[DFT-r2SCAN] LaMg2Ni9 (R-3m): minimum Ni–Ni interatomic distance = 2.38 Å, nearest-neighbour bond length d(Mg–Ni) = 2.79 Å, nearest-neighbour bond length d(La–Ni) = 2.81 Å
[r²SCAN+rVV10] Tl₂AgICl₆ (C2/m, no. 12): conduction-band effective mass = 0.49 m_0
[DFT-r2SCAN] Ni4Ge3As9 (Cm): Ni 3d electron count per atom (filled states) = 8.8, band center ε_3d − EF of occupied Ni states = -2.96 eV, Ge 4s electron count per atom (filled states) = 1.5, band center ε_4s − EF of occupied Ge states = -8.29 eV, Ge 4p electron count per atom (filled states) = 2.7, band center ε_4p − EF of occupied Ge states = -3.39 eV
[DFT-r2SCAN] Sc₃Hf₅As₈ (R-3m, no. 166): heat of formation = -1.3 eV per atom
[r²SCAN+U shifted to the HSE06 gap] weberite Na₂NiFeF₇: n(0) = 1.48, optical permittivity ε_opt = 2.19, real refractive index (589 nm) = 1.50, long-wavelength birefringence = 0.018, 589 nm birefringence = 0.021, constringence = 38
[DFT-r2SCAN] Ca₂MnIr₄Ge₃ (P-4m2, no. 115) (remark: metallic, and in good metals electrons carry most of the heat): K/G = 2.86, P-wave velocity VP = 4.52 km/s, transverse acoustic velocity = 2.21 km/s, mean sound velocity vm = 2.48 km/s, TD = 282 K, theoretical minimum κL = 0.73 W m⁻¹ K⁻¹
[DFT-r2SCAN] HfNiGe (F-43m, no. 216): C11 = 275 GPa, C12 = 98.3 GPa, C44 = 96.2 GPa
[DFT-r2SCAN] ThB₆ (Pm-3m, no. 221): heat of formation = -0.5 eV per atom [expt.: formation enthalpy -228 kJ/mol (cubic, 298 K)]
[r²SCAN+U] BaAgCoF₆ (P1, no. 1): VB1–VB2 splitting in the spin channel of the VBM = 0.00 eV
[DFT-r2SCAN] LaPd₂SnSb (P4/nmm, no. 129): width of the hyperbolic frequency range = 0.00 eV, avg. Im ε_inter for λ from 800 to 2500 nm = 28
[r²SCAN+U] KCd₂MoF₈ (P2/m, no. 10): ΔE_hull = 59 meV/atom, theoretical density = 4.58 g cm⁻³
[DFT-r2SCAN] MgZrBi (P4/nmm, no. 129): density of states at the Fermi energy = 0.24 per eV per atom